PBEsol predicts that ordered Hf0.25Ti0.75O2 (#65) (-1% strain applied along the [100] axis) has a calculated smallest direct gap of 1.950 eV.